Computed values

Task: estimate the r²SCAN result for Ni4RhZn5 in P4/mmm.
Answer: nickel 3d occupation number per atom 9.1, Ni 3d-band center vs. EF (occupied states) -1.76 eV, rhodium 4d occupation number per atom 8.8, Rh 4d-band center vs. EF (occupied states) -2.21 eV, zinc 3d occupation number per atom 10 and Zn 3d-band center vs. EF (occupied states) -7.30 eV

Q: What does r2SCAN+U give for trigonal BaCrSbO6 in P312, trigonal?
A: The electron effective mass is 17.00 m_0.

Q: What does r²SCAN give for Ta2CrRh in P4/mmm?
A: The plasma energy is 4.77 eV, the rms band velocity at the Fermi level is 4.25 ×10⁵ m/s, the ρ0 × λ is 9.67 ×10⁻¹⁶ Ω m², the smallest intraband plasma frequency is 4.20 eV, the ħω_p (max) is 5.03 eV and the resistivity × MFP along the best axis is 8.58 ×10⁻¹⁶ Ω m².

Q: What does r2SCAN+U shifted to the HSE06 gap give for cobalt hureaulite (Co5(HPO4)2(PO4)2·4H2O)?
A: The refractive index in the long-wavelength limit is 1.68, the high-frequency dielectric constant ε∞ is 2.81, the RI at 589 nm is 1.69, the Δn (long-wavelength limit) is 0.006, the birefringence at 589 nm is 0.006 and the Abbe number is 62.

Task: estimate the r²SCAN result for Na3HfF7 in Cm.
Answer: Vzz at the Hf nucleus 7.09 ×10²¹ V/m², (Vxx − Vyy)/Vzz at the Hf site 0.11, absolute value of eQV_zz/h at the hafnium nucleus 578 MHz and highest nuclear quadrupole resonance frequency of hafnium 124 MHz

Task: estimate the r²SCAN result for cubic CuNi2O4 in Fd-3m, cubic.
Answer: ⟨μ_spin(Cu)⟩ including induced moments 0.62 Bohr magnetons and ⟨μ_spin(Ni)⟩ including induced moments 0.81 Bohr magnetons

Task: estimate the r2SCAN+rVV10 result for TlCuPdCl6 in C2.
Answer: formation energy per atom -0.80 eV atom⁻¹

Q: What does HSE give for trigonal BaHoIO6 in P312, trigonal (remark: 4f levels left out)?
A: The theoretical Eg is 4.13 eV.